{"formula": "tetragonal Ca2MoO4", "sg": "I4/mmm, tetragonal", "xc": "PET-MAD-S 1.6 (machine-learned potential)", "elastic stiffness constant C44 [GPa]": 57.03, "Poisson's ratio νH in the Hill approximation": 0.325, "polycrystalline P-wave velocity [km/s]": 7.286, "vt (polycrystal) [km/s]": 3.708, "θD^el [K]": 527.0}
{"formula": "trigonal In5Ga2SbN8", "sg": "P3m1, trigonal", "case": "on the lattice of In5Ga2AlN8", "xc": "r²SCAN", "mean density of states in a window of roughly ±0.4 eV centred on EF [states/eV per atom]": 0.118}